| Compound | Space group | System | Method | Calculated electronic band gap [eV] |
|---|---|---|---|---|
| thortveitite-type Cd2As2O7 | - | uniaxial strain ∥ [001]: -3.6%, transverse dimensions constant | PBEsol | 1.71 |
| CoNiC4 | R-3m | - | PBEsol | 0.00 |